- H at an interstitial site in amorphous In-Ga-Zn oxide (In:Ga:Zn = 2:1:1 at. ratio), charge state -1, OH group bound to Zn (1.96 Å) and In (2.22 Å) through O, H···O distance to the next O 2.11 Å: DFT (r2SCAN) (remark: a learned potential made the glass; this method's wavenumbers just missed their lab check) harmonic O–H bond-stretching wavenumber 3682 cm⁻¹, R_O-H 0.968 angstrom, QB(H) 0.57 e
- unsupported (110) nanosheet comprising 2 cationic layers of t-HfO2 (P42/nmc), indexing cell: 3.6 × 3.6 × 5.2 Å, in-plane lattice: relaxed, reference area: as cut, surfaces: bare, symmetry: fixed: r2SCAN+rVV10 (remark: not checked against measurements; the film left that phase as it relaxed, and what it became depends on the search; the k-mesh can miss a band edge) ionisation potential averaged over the two faces 6.02 eV, E_vac − E_CBM averaged over both faces 3.53 eV, computed Eg (counting any surface states) 2.49 eV
- otherwise H-passivated Si(111) surface, reaction GeCl4(g) → GeCl3* + Cl* (dissociative adsorption) at two neighbouring top atoms (bare Si and bare Si), surface supercell of 1.15 nm²: HSE06-D3(BJ)//r2SCAN+rVV10 (remark: r2SCAN+rVV10 missed its lab check on barriers) forward reaction barrier from the adsorbed state 0.19 eV, transition-state energy relative to the separated reactants -0.38 eV, activation energy for the back reaction 3.15 eV, effective energy barrier (largest climb from any state to any later state on the path) 0.19 eV
- a-InGaZnO4 cooled at a rate of 270 × 10¹² K/s, O atom (bonded to 2 In and 1 Ga at 1.83 to 2.17 Å), defect-free quenched configuration #8: HSE06 on r2SCAN geometries (remark: such values missed their lab check; a learned potential made the glass) oxygen-17 quadrupolar coupling C_Q 5.40 MHz
- [Hf(OH)4(H2O)2](aq) + CH3O3S⁻(aq) + H⁺(aq) ⇌ [Hf(CH3O3S)(OH)3(H2O)2](aq) + H2O, ligand, in any protonation state: methanesulfonate: LC-ωPBE-D3(BJ)/SMD//B3LYP-D4 with no outer waters and a literature proton hydration energy (remark: not checked against measurements, and ωB97M-V/SMD's mean absolute error on binding constants is 8.1 log units) base-10 logarithm of the equilibrium constant at 25 °C 8.1
- Mo(CO)6/MgO(100) adsorption system with a bare substrate, intact molecule, surface coverage 0.71 nm^-2: r2SCAN+rVV10 (remark: a bond of the surface opens) E_def(surface) 6.71 eV, ΔE_def of the adsorbate 3.83 eV, adsorbate-surface interaction energy relative to the deformed fragments -11.12 eV, non-local van der Waals contribution to the adsorption energy -0.52 eV
- the gas-phase reaction Ir(acac)(C4H6) → Ir(acac) + butadiene, C4H6: butadiene, acac: acetylacetonato: a collision-limit estimate on PBE0-D3(BJ) (remark: not checked against measurements) log10 of the upper-bound first-order rate constant (s⁻¹) in the high-pressure limit at 200 °C -25.3, log10 of the upper-bound first-order rate constant (s⁻¹) in the high-pressure limit at 300 °C -17.4, log10 of the upper-bound first-order rate constant (s⁻¹) in the high-pressure limit at 400 °C -11.8
- t-HfO2:La (P42/nmc) with 12.5% La on the cation sublattice and 3.12% charge-compensating V_O on the O sublattice, no applied stress, one SQS realization with cell contents Hf28La4O62: DFT-LDA (remark: not checked against measurements; the tetragonal cell is distorted, and is tetragonal only on average; nearer to cubic than to tetragonal) average high-frequency dielectric constant ε∞ 5.13
- P21/c ZrO2 with 6.25% of the cations replaced by Sc, charge-balanced by O vacancies at 1.56% site concentration, no applied stress, one SQS realization with cell contents Zr30Sc2O63: r2SCAN+rVV10 average Born effective charge of Sc 3.90 e, average Born effective charge of Zr 5.27 e, average Born effective charge of O -2.63 e
- 5-atom W cluster on bare WC(0001), ending in W, most stable configuration found, no reaction with the surface: r2SCAN+rVV10 (remark: this method missed its lab check) cluster binding energy per atom vs. separated adatoms on the surface (positive = bound) 0.67 eV, energy per atom above the bulk-metal reference 1.55 eV, Eb/n relative to isolated gas-phase atoms (positive = bound) 6.80 eV, energy to split into supported clusters of 3 and 2 atoms 1.82 eV
- aqueous-phase [VO(C6H7O7)(OH)(H2O)]+, distorted octahedral, singlet, ligand bound by 1 alcohol O and 2 carboxyl O, protonated at carboxyl O ×3; ligand, in any protonation state: citrate: ωB97M-V/SMD//B3LYP-D4 with no outer waters orbital energy of the HOMO -10.945 eV, lowest unoccupied molecular orbital (LUMO) energy (state may be diffuse) -1.152 eV, continuum solvation free energy ΔG_solv -347.3 kJ mol⁻¹, dipole moment about the center of mass 14.09 D
- NH2 on RhAl(110) with mixed Al/Rh termination, A = 1.01 nm²: rev-vdW-DF2 (remark: not checked against measurements; the surface itself rearranges; at best metastable in rev-vdW-DF2; a forced packing, past saturation) ΔEf per adsorbate at 15.8 nm^-2 vs. NH3(g) and H2(g), mean 0.41 eV
- tetragonal hafnium orthosilicate (I4_1/amd), Na_{i} center: DFT (r2SCAN) (remark: this charge state isn't settled) Q_Bader(Na), q = -1 0.84 e
- single S atom adsorbed on Ru(0001): transition-state theory on PBEsol with r2SCAN+rVV10's prefactor (remark: the same calculation in r2SCAN+rVV10 missed its lab check on barriers) surface-diffusion hop rate per path, lowest-barrier direction, 25 °C 18000 s⁻¹, surface-diffusion hop rate per path, lowest-barrier direction, 100 °C 930000 s⁻¹, surface-diffusion hop rate per path, lowest-barrier direction, 250 °C 8.4e+07 s⁻¹, surface-diffusion hop rate per path, lowest-barrier direction, 400 °C 1e+09 s⁻¹
- bare Si0.5Ge0.5(100) in the p(2×2) buckled-dimer reconstruction, surface Si atom (bonded to 3 Ge; 0.9 Å below the surface's top heavy atom): r2SCAN on r2SCAN+rVV10 geometries (remark: one random arrangement of the alloy) Bader charge on Si in the ground state 0.24 e
- fcc-Rh(111)/C40-VSi2(0001) interface, layers bottom-up, 3:1 surface cells, max. strain 1.4%, close-packed directions parallel: DFT (r2SCAN) (remark: an idealized interface) bottom Rh net Bader charge per unit interface area -7.0 e/nm², net charge per unit area of the upper VSi2 from Bader analysis 7.0 e/nm²
- amorphous In-Ga-Zn-O (In:Ga:Zn = 5:1:3), O atom (bonded to 3 In and 1 Zn; 3.32 Å from the defect) at an O vacancy holding one H (charge -1; as H on metal; the missing O was bonded to 2 In, 1 Ga and 1 Zn; nearest metals In at 1.8 Å, In at 1.9 Å, In at 2.7 Å, In at 3.3 Å and Ga at 3.6 Å): DFT (r2SCAN) (remark: such values missed their lab check; a learned potential made the glass; it may ionize in a larger cell; metals trap two of the electrons, and in HSE06 such forms are almost never as stable as charge +1) oxygen-17 quadrupolar coupling C_Q -1.91 MHz, ηQ 0.13
- aqueous [Ta(C10H12N2O8)(OH)(H2O)], square antiprismatic, singlet, ligand bound by 2 amine N and 4 carboxyl O; ligand, in any protonation state: ethylenediaminetetraacetate: B3LYP-D4/C-PCM with no outer waters length of the O–H bond to the most positive H atom 0.973 angstrom, vibrational ZPE 734.1 kJ mol⁻¹, co-ordination number of the tantalum centre 8
- zinc-blende GaAs (F-43m), Br on As's site, charge +2, no free-carrier scattering, 1e20 defects/cm³: r2SCAN + T-matrix and Boltzmann transport (remark: this method missed its lab check on dopants that give free carriers; the defect's scattering is probably a little low) decrease in the lattice contribution to the thermal conductivity at room temperature 42 %, thermal resistivity increment ΔW (300 K) 17 m K/kW
- reaction MoCp(CO)2(NO)(g) + 3 NH3(g) → Mo(s) + 4 HCN(g) + 3 CO(g) + 5 H2(g): RPBE//rev-vdW-DF2 (remark: this method missed its lab check, putting depositions too far uphill) electronic contribution to the reaction energy 8.47 eV, ΔG at 200 °C with each gas at 1 bar 1.70 eV, ΔG at 300 °C with each gas at 1 bar 0.58 eV, ΔG at 400 °C with each gas at 1 bar -0.55 eV
- TiN(111) with a full O layer on the sites of the next N layer and one third of the O terminated by H, versus amorphous SiO2 (4.1 OH/nm²), initial uptake of trimethylaluminium with no inhibitor, precursor partial pressure 10 Pa: transition-state theory on optB88-vdW//r2SCAN+rVV10 (no better than guessing on published processes) (remark: r2SCAN+rVV10 missed its lab check on sticking probabilities; first steps on ideal surfaces, not a film's selectivity; one patch of a glass that a learned potential made; the slab has a lower form; this approach missed its lab check on selectivity) log10 of the uptake rate on oxidised TiN over that on SiO2 at 150 °C 0.0, log10 of the uptake rate on oxidised TiN over that on SiO2 at 250 °C 0.0, log10 of the uptake rate on oxidised TiN over that on SiO2 at 350 °C 0.0
- Co dissolved interstitially in amorphous silicon nitride SiN:H with 20% H, most stable site in each amorphous cell, cell-averaged: r2SCAN+rVV10 on r2SCAN geometries (remark: not checked against measurements; the glass is a bond-switching model) (0/+) defect level above the top of the valence band 2.02 eV, acceptor ionization energy (-/0) 2.14 eV
- adsorbed layer of atomic chlorine on NiSi(010) (Ni/Si-terminated, cell axes b < a < c), A = 1.16 nm²: optB88-vdW//rev-vdW-DF2 (remark: not checked against measurements) mean formation energy per adsorbate at 0.9 per nm², against Cl2(g) -2.22 eV, mean formation energy per adsorbate at 3.5 per nm², against Cl2(g) -2.21 eV, mean formation energy per adsorbate at 5.2 per nm², against Cl2(g) -2.16 eV, mean formation energy per adsorbate at 6.9 per nm², against Cl2(g) -2.03 eV, mean formation energy per adsorbate at 8.7 per nm², against Cl2(g) -1.89 eV, mean formation energy per adsorbate at 10.4 per nm², against Cl2(g) -1.71 eV
- amorphous Al2O3 with 7.2 OH per nm², reaction O-H* + MoO2Cl2 → O-MoO2Cl* + HCl at a full inhibitor layer of 1,2,4-triazole (bound by triazole + OH* → C2H2N3* + H2O; 2.7 per nm²), less one molecule per cell,, 1.11 nm² cell, gas at 10 Pa: transition-state theory on ωB97M-V//r2SCAN+rVV10 (remark: not checked against measurements; one patch of a glass that a learned potential made; the slab has a lower form; with estimated vibrations) Arrhenius activation energy at 400 °C, relative to the adsorbed state 0.77 eV, log10(k/s⁻¹) from the adsorbed state at 400 °C 7.4, log10 of the reaction probability at 400 °C 0.0